rock salt titanium nitride, neutral vacant titanium site, 32-atom cell, N-rich growth conditions
functional: SevenNet-0 (machine-learned potential)
formation energy: 0.16 eV

ordered Ga0.2Al0.8As [I-4], neutral antisite gallium on the aluminum sublattice, 30-atom cell, μi = μi(pure element)
functional: PET-MAD-S 1.6+D3(BJ) (machine-learned potential)
formation energy: 0.32 eV

NbZrO4 [P-4m2], neutral vacant zirconium site, 24 atoms per supercell
functional: r2SCAN meta-GGA
mean outward shift of the defect site's first shell of neighbours: 0.326 Å
largest shift of a host atom: 0.335 Å

AlB3Sb2As2 [Pm]
functional: MACE-MPA-0 (machine-learned potential)
volume: 18.5 Å³ per atom

GeO2, (001) film, about 7 Å thick, with Ti for the outermost Ge
functional: SCAN
ionization energy: 5.76 eV

ordered GaAs0.8Sb0.2 [Cm], substitutional silicon impurity at the gallium site (site 5 of 5), 1 out of 15
functional: GGA-PBEsol
lattice constant a: 7.109 Å
lattice constant b: 4.101 Å
lattice constant c: 16.62 Å
mean distance from the doped site to its 4 nearest neighbours: 2.428 Å
change in volume per atom: 0.418 %

InSb (indium antimonide) [Pa-3], (001) surface, d_slab = 7.9 Å
functional: GGA-PBEsol
ionization energy: 4.46 eV
experiment: InSb (F-43m): ionisation energy 4.9 eV

SnSb2Te4 [R-3m]
functional: DFT-LDA
remark: doubtful: the gap is so narrow that the bands may be crossed or inverted
calculated band gap: 0.07 eV

LaLi4Rb [P6/mmm]
functional: PET-OMat-S (machine-learned potential)
volume: 35.9 Å³ per atom

RuO2 (ruthenium dioxide) [P4_2/mnm], (001) surface, d_slab = 10.8 Å
functional: r2SCAN meta-GGA
density of states within about 0.2 eV of the Fermi level: 0.417 states/eV per atom

Ge3C [R3m], neutral vacant carbon site, 28 atoms per supercell
functional: GGA-PBE
mean outward shift of the defect site's first shell of neighbours: -0.218 Å
largest shift of a host atom: 1.533 Å

Nb3Te4 (0001) [P6_3/m], d_slab = 3.7 Å
functional: GGA-PBE
work function: 4.27 eV